{"compound": "free-standing ZrO₂ slab (parent phase: polar orthorhombic Pca21, orientation: (001), cation layers: 2)", "system": "polar c axis, OH⁻ groups added to the positive face and H⁺ ions to the negative face, 1 of each per 27 Å² surface cell", "method": "LDA on r2SCAN+rVV10 geometries", "remark": "not checked against measurements; it may have no barrier to the lower form; sensitive to the arrangement of H; only metastable", "vacuum level difference between the polar faces (positive minus negative) [eV]": 0.34}
{"compound": "free-standing HfO₂ slab (parent phase: polar orthorhombic Pca21, orientation: (011), cation layers: 6)", "system": "polar axis along c, clean surfaces", "method": "HSE06 on r2SCAN+rVV10 geometries", "remark": "not checked against measurements; it may have no barrier to the lower form; only metastable", "vacuum level difference between the polar faces (positive minus negative) [eV]": -1.40}
{"compound": "substrate-free film of 6 cation layers cut parallel to (0001) from a wurtzite-type AlN crystal (P63mc)", "system": "cell: 2×2, cell area: 33 Å², adsorbates per cell: 3 × (F⁻ on positive face + H⁺ on negative face)", "method": "HSE06 on r2SCAN+rVV10 geometries", "remark": "not checked against measurements; sensitive to the arrangement of H", "vacuum level difference between the polar faces (positive minus negative) [eV]": 5.53}
{"compound": "free-standing Hf₀.₅Zr₀.₅O₂ slab (parent phase: polar orthorhombic Pca21, orientation: (111), cation layers: 5)", "system": "polarization along the c axis, alternating Hf/Zr layers, per 45 Å² surface cell: 2 adsorbed H₂O per side, 1 H⁺ moved from the positive to the negative side", "method": "LDA on r2SCAN+rVV10 geometries", "remark": "not checked against measurements; sensitive to the arrangement of H", "vacuum level difference between the polar faces (positive minus negative) [eV]": -0.02}